First-principles data

When AgClF (Cmmm) is calculated with r2SCANh, the calculated band-gap energy is 0.19 eV.

We ran r²SCAN on intermetallic HfCoAl (Pnma) and found that its volume per atom is 15.2 Å3/atom.

When CaLa2Co6 (I41/amd) is calculated with PBE, the magnetic moment per atom is 0.60 μB/atom.

We ran PBE on Ba3Mn2Sb2F4 (I4/mmm) and found that its maximum magnetic moment on an individual atom is 3.77 μ_B, its μ_0M_s is 0.00 T and its energy gain of the FM state over the most stable alternative spin configuration is -380.8 meV per magnetic atom.